| Compound | Functional | Result |
|---|---|---|
| cubic Ir (110) on top of cubic La2Zr2O7 (110) | r2SCAN+rVV10 | shortest distance across 2.01 Å; interface dipole 1.62 eV |
| orthorhombic Ti2Se (100) on top of tetragonal HgCdTe2 (100) [zincblende (110)] | r2SCAN+rVV10 | shortest distance across 2.69 Å; interface dipole -0.441 eV |
| tetragonal TaAs (001) on top of cubic BaSnO3 (110) | r2SCAN+rVV10 | shortest distance across 1.85 Å; interface dipole 0.187 eV |
| Fm-3m TaC(100) on P4/nmm LaCuOS(001) | r2SCAN+rVV10 | shortest distance across 1.96 Å; interface dipole -0.644 eV |
| cubic CoSi (100) on top of orthorhombic GeAsSe (001) | r2SCAN+rVV10 | shortest distance across 2.27 Å; interface dipole -0.181 eV |
| cubic TiN (100) on top of rhombohedral InSe (0001), coincidence cell 2 | r2SCAN+rVV10 | shortest distance across 3.04 Å; interface dipole -1.22 eV |
| tetragonal BaTiO3 (110) on top of cubic SrTiO3 (100), coincidence cell 3 | r2SCAN+rVV10 | shortest distance across 1.94 Å |
| Pnma IrGe(011) on P21/m HfSe3(001) | r2SCAN+rVV10 | shortest distance across 2.49 Å; interface dipole -0.210 eV |
| cubic YMg (110) on top of orthorhombic CaZrO3 (010) | r2SCAN+rVV10 | shortest distance across 2.09 Å; interface dipole 1.33 eV |
| Cmcm VB(010) on Pa-3 SrN2O6(100) | r2SCAN+rVV10 | shortest distance across 1.64 Å; interface dipole -1.52 eV |
| tetragonal MnIr (110) on top of trigonal Mg3Sb2 (0001) | r2SCAN+rVV10 | shortest distance across 2.67 Å; interface dipole 1.68 eV |
| cubic Pt (110) on top of tetragonal CuGaSe2 (110) | r2SCAN+rVV10 | shortest distance across 2.39 Å; interface dipole 0.593 eV |